Q: What does rev-vdW-DF2 give for bulk solid HgCl2 (molecular solid, space group: Pnma, formula units per primitive cell: 4)?
A: The mean Hg-Cl bond length is 2.329 Å, the shortest intermolecular Cl-Cl contact is 3.25 Å and the shortest intermolecular Hg-Cl contact is 3.35 Å.